hybrid DFT (HSE06) predicts that Ge on Ga's site next to Zn on Ga's site in beta-Ga2O3 (C2/m) (charge +1, spin 1/2, on the Ga site with 4 O at a mean 1.84 Å and the Ga site with 4 O at a mean 1.84 Å, about C1 symmetry, nucleus: Ga with 4 O at 1.82 to 1.87 Å, 3.23 Å from the atom with the most spin) (remark: the sign means little, as η is near 1) has a quadrupole coupling eQVzz/h of ⁶⁹Ga of 19.2 MHz and a field-gradient asymmetry η of 0.94. DD-PBE0 on HSE06 geometries predicts that the Sn$_{\mathrm{Ga}}$–Cd$_{\mathrm{Ga}}$ center in gallium(III) nitride (charge +1, spin 1/2, about Cs symmetry, nucleus: Ga with 4 N at 1.92 to 1.98 Å, 5.2 Å from the atom with the most spin, mean of 2 alike) has a quadrupole coupling eQVzz/h of ⁶⁹Ga of 12.9 MHz and a net spin on the atom (in its Voronoi cell) of 0.003 electrons.